DFT results

Ga<sub>2</sub>Hf<sub>2</sub>Y (space group P4/mbm); r²SCAN; Ga–Ga nearest-neighbor distance: 2.61 Å; d<sub>NN</sub>(Hf–Ga): 2.82 Å; d<sub>NN</sub>(Y–Ga): 3.08 Å
CsAgZnCl4 (space group P21/m); r²SCAN+rVV10; d<sub>NN</sub>(Zn–Cl): 2.23 Å; d<sub>NN</sub>(Ag–Cl): 2.56 Å; d<sub>NN</sub>(Cs–Cl): 3.33 Å
CoMg<sub>2</sub>Na<sub>3</sub>O<sub>6</sub> (space group C2/m); r²SCAN+U; d<sub>NN</sub>(Co–O): 1.87 Å; d<sub>NN</sub>(Mg–O): 2.08 Å; d<sub>NN</sub>(Na–O): 2.30 Å
ordered Rb<sub>0.8</sub>Na<sub>0.2</sub>At (space group R-3m); r²SCAN+rVV10; d<sub>NN</sub>(Na–At): 3.41 Å; d<sub>NN</sub>(Rb–At): 3.71 Å
Pa<sub>4</sub>CmO<sub>10</sub> (space group R-3m); r²SCAN; d<sub>NN</sub>(Pa–O): 2.18 Å; minimum Cm–O interatomic distance: 2.42 Å
Cu<sub>8</sub>ZrSc<sub>3</sub> (space group P3m1); r²SCAN; Cu–Cu nearest-neighbor distance: 2.49 Å; d<sub>NN</sub>(Sc–Cu): 2.84 Å; d<sub>NN</sub>(Zr–Cu): 2.89 Å
weberite-type cadmium pyroantimonate; r²SCAN; d<sub>NN</sub>(Sb–O): 1.95 Å; d<sub>NN</sub>(Cd–O): 2.18 Å
OsHCl<sub>6</sub> (space group P-1); r²SCAN+rVV10; d<sub>NN</sub>(H–Cl): 1.56 Å; d<sub>NN</sub>(Os–Cl): 2.28 Å